At the EAM (force field) level, CoPt (Pm-3m, cubic) (remark: doubtful: the cell is unstable against strain in DFT) shows a shear modulus (Hill average) of 40.95 GPa, a Young's modulus (Hill average) of 116.1 GPa, an elastic constant C11 of 245.7 GPa, an elastic constant C12 of 226.7 GPa, an elastic constant C44 of 95.86 GPa and a Poisson's ratio (Hill average) of 0.417. In the lab, CoPt (phase not stated) shows a Young's modulus of 196.13 GPa (tempered after quenching, partly ordered).
According to MACE-MPA-0 (machine-learned potential), SiSn (P-6m2) has a shear modulus (Hill average) of 22.03 GPa, a Young's modulus (Hill average) of 58.61 GPa, an elastic constant C11 of 84.77 GPa, an elastic constant C12 of 47.26 GPa, an elastic constant C13 of 33.06 GPa and an elastic constant C33 of 122.6 GPa.
According to PBE+D3(BJ), GaB3P4 (P-43m) has a shear modulus (Hill average) of 110.5 GPa, a Young's modulus (Hill average) of 262.0 GPa, an elastic constant C11 of 258.1 GPa, an elastic constant C12 of 79.46 GPa and an elastic constant C44 of 127.3 GPa.
According to DFT (PBE), Se (P3_121, trigonal) (remark: doubtful: it relaxed to a cell whose proportions differ from the given one's by over 8%) has a shear modulus (Hill average) of 11.65 GPa, a Young's modulus (Hill average) of 28.89 GPa, an elastic constant C11 of 21.15 GPa, an elastic constant C12 of 7.21 GPa, an elastic constant C13 of 18.78 GPa and an elastic constant C33 of 77.34 GPa. As measured, Se (amorphous) has a Young's modulus of 10 GPa. As measured, Se (trigonal, P3121) has a shear modulus of 9.2 GPa (isotropic value for single-crystal data).